formula  system  method  remark  energy as two hydroxyls less that as the whole molecule [eV]
one added water molecule (whole or as two hydroxyls) in amorphous Ga-Zn oxide (Ga:Zn = 5:1)  at a site beside a void where it rests at charge 0 as a whole molecule, with O bonded to Ga at 2.05 Å  r2SCAN meta-GGA  a learned potential made the glass; not checked against measurements, and a related check on crystals missed; one site in one model; includes a lasting rearrangement of the glass  0.35